Computed values

Compound & Space group & System & Method & Remark & Result \\
\hline
Ga on Al's site near the interface of Al2O3 on GaN(0001) & - & 4.9 Å into the amorphous Al2O3 from interface 2, the N face, (000-1), of GaN against Al2O3, at a site bonded to 5 O & r2SCAN meta-GGA & one site in one model; shallow levels aren't counted & charge state with the lowest formation energy at every Fermi level in the GaN gap 0.00 e \\
Ga$_{3}$AlP$_{4}$ & P$\bar{4}$3m, cubic & hydrogen atom occupying a phosphorus lattice site, ordered phase of the alloy & HSE06 hybrid DFT & a charge may not be stable & trap level E$_{t}$ − E$_{v}$ (0/-1) 1.73 eV; trap depth E$_{c}$ − E$_{t}$ (0/-1) 0.56 eV; trap level E$_{t}$ − E$_{v}$ (-1/-2) 1.80 eV; trap depth E$_{c}$ − E$_{t}$ (-1/-2) 0.49 eV \\